Computed values

Q: What does PBE give for In replacing Ir (InIr) (site 2 of 2) in Ir3RhO8 (space group Cmmm, No. 65) (on 1 of 6 sublattice sites) (remark: doubtful: it includes the strain energy of another functional's geometry)?
A: The substitution energy E_sub is -0.71 eV.

Task: estimate the PET-OMat-S (machine-learned potential) result for Ti replacing Sc (TiSc) in thortveitite (Sc2Si2O7) (space group C2/m, No. 12) (on 1 of 6 sublattice sites).
Answer: substitution energy E_sub 2.19 eV

Q: What does PBE give for In replacing Ti (InTi) in a sheet of TiS2 (on 1 of 12 sublattice sites)?
A: The substitution energy E_sub is 3.78 eV.

Task: estimate the MACE-MPA-0+D3(BJ) (machine-learned potential) result for Bi replacing Sn (BiSn) in 2H-SnS2 (space group P-3m1, No. 164) (1-in-9 doping, with -2.4% equibiaxial strain parallel to (0001)).
Answer: substitution energy E_sub 1.31 eV

Task: estimate the PBE+D2 result for I replacing Cl (ICl) in a sheet of ZrNCl (on 1 of 8 sublattice sites) (remark: doubtful: it includes the strain energy of another functional's geometry).
Answer: substitution energy E_sub 0.89 eV

Q: What does PBEsol give for Sn replacing As (SnAs) in GaAlIn4P4As2 (space group P2, No. 3) (on 1 of 4 sublattice sites)?
A: The substitution energy E_sub is 1.28 eV.

Q: What does PBEsol give for S replacing N (SN) (site 4 of 4) in Sn3N4 (space group P31c, No. 159) (on 1 of 16 sublattice sites)?
A: The substitution energy E_sub is -0.14 eV.

Task: estimate the r2SCAN+D4 result for O replacing N (ON) (next to 4 Ga) in AlGa3N2P2 (space group Cm, No. 8) (on 1 of 8 sublattice sites) (remark: doubtful: it includes the strain energy of another functional's geometry).
Answer: substitution energy E_sub -1.23 eV

Q: What does PBE give for B replacing C (BC) in MoNbCN (space group P3m1, No. 156) (on 1 of 9 sublattice sites)?
A: The substitution energy E_sub is 0.12 eV.

Q: What does PET-OMat-S (machine-learned potential) give for Co replacing Pd (CoPd) in ThCr2Si2-type Pd2BaAs2 (space group I4/mmm, No. 139) (on 1 of 10 sublattice sites) (remark: doubtful: it relaxed to a cell whose proportions differ from the given one's by over 8%)?
A: The substitution energy E_sub is 0.61 eV.

Task: estimate the PET-OMat-S (machine-learned potential) result for Ga substituting for Ge in WGeSi (space group I4mm) (1 in 9).
Answer: substitution energy E_sub -0.11 eV

Task: estimate the PBEsol result for Sb replacing Zn (SbZn) in Al2ZnO4 (space group I4_1/amd, No. 141) (on 1 of 4 sublattice sites) (remark: doubtful).
Answer: substitution energy E_sub 5.43 eV

Task: estimate the LDA result for As replacing Se (AsSe) in Mo2SeTe3 (space group P3m1, No. 156) (on 1 of 4 sublattice sites) (remark: doubtful: it includes the strain energy of another functional's geometry).
Answer: substitution energy E_sub 1.08 eV

Q: What does PBEsol give for Cd replacing Li (CdLi) in Ta2LiNaO6 (space group R3, No. 146) (on 1 of 4 sublattice sites) (remark: doubtful)?
A: The substitution energy E_sub is 3.34 eV.

Task: estimate the MACE-MPA-0 (machine-learned potential) result for Y replacing La (YLa) (7-fold site) in orthorhombic Ti2La2O7 (space group Cmc2_1, No. 36) (on 1 of 8 sublattice sites).
Answer: substitution energy E_sub 0.00 eV

Q: What does vdW-DF-C09 give for Zn incorporated on the B sublattice in calcite-type scandium orthoborate (sublattice concentration 1/8) (remark: doubtful: it includes the strain energy of another functional's geometry)?
A: The substitution energy E_sub is 5.82 eV.

Task: estimate the PBEsol result for W replacing Nb (WNb) in NbAs (space group I4_1md, No. 109) (on 1 of 18 sublattice sites).
Answer: substitution energy E_sub 1.47 eV

Task: estimate the MACE-MPA-0 (machine-learned potential) result for Cl substituting for O (next to 1 Ta) in Ba2ScTaO6 (space group P4/mmm) (1 in 24).
Answer: substitution energy E_sub 2.96 eV

Q: What does rev-vdW-DF2 give for K replacing Ca (KCa) in cubic SnCaO3 (on 1 of 8 sublattice sites) (remark: doubtful: it includes the strain energy of another functional's geometry)?
A: The substitution energy E_sub is 3.26 eV.

Q: What does PBEsol give for N replacing O (NO) in rhombohedral TiBaO3 (space group R3m, No. 160) (on 1 of 21 sublattice sites)?
A: The substitution energy E_sub is 5.17 eV.

Q: What does LDA give for P replacing Te (PTe) in Bi2TeI (space group R-3m, No. 166) (on 1 of 8 sublattice sites)?
A: The substitution energy E_sub is 0.89 eV.

Task: estimate the PBE+D3(BJ) result for As replacing Se (AsSe) in HfSe2 (space group P-3m1, No. 164) (1-in-18 doping, with -0.75% equibiaxial strain parallel to (0001)).
Answer: substitution energy E_sub 1.94 eV

Task: estimate the PBE result for Sb replacing Ta (SbTa) in TaZrTe4 (space group P-3m1, No. 164) (on 1 of 4 sublattice sites) (remark: doubtful: it includes the strain energy of another functional's geometry).
Answer: substitution energy E_sub 0.93 eV

Task: estimate the r2SCAN result for Fe replacing Cu (FeCu) (12-fold site) in Cu2Sb (space group P4/nmm, No. 129) (on 1 of 16 sublattice sites) (remark: doubtful: it includes the strain energy of another functional's geometry).
Answer: substitution energy E_sub 0.40 eV